First-principles data

With ωB97X-D3(BJ), we obtain for the bimolecular gas-phase insertion step SiH2 + WO2Cl2 → WO2(SiH2Cl)Cl a charge on the tungsten centre in the product by Hirshfeld partitioning of 0.67 e and a charge on the silicon centre in the product by Hirshfeld partitioning of 0.25 e. Calculations on WOCl4 + BCl3 → W(BCl2O)Cl5 (addition, gas phase) with ωB97X-D3(BJ) yield a charge on the tungsten centre in the product by Hirshfeld partitioning of 0.65 e and a charge on the boron centre in the product by Hirshfeld partitioning of 0.22 e. With ωB97X-D3(BJ), we obtain for the gas-phase oxidative addition of H2O to W(CO)5 to form WH(OH)(CO)5 a charge on the tungsten centre in the product by Hirshfeld partitioning of 0.13 e. Calculations on WO2Cl2 + BH3 → WH(O)(BH2O)Cl2 (addition, gas phase) with ωB97X-D3(BJ) yield a charge on the tungsten centre in the product by Hirshfeld partitioning of 0.73 e and a charge on the boron centre in the product by Hirshfeld partitioning of 0.24 e.